{"formula": "aqueous [Pd(C2O4)(H2O)2]", "case": "square planar, singlet, ligand bound by 2 carboxyl O; ligand, in any protonation state: oxalate", "xc": "B3LYP-D4/C-PCM with 12 explicit outer waters", "mean bond length from Pd to the ligand's carboxyl O [Å]": 2.006, "mean bond length from Pd to water [Å]": 2.058, "number of hydrogen bonds donated to the outer waters": 4, "number of hydrogen bonds accepted from the outer waters": 5}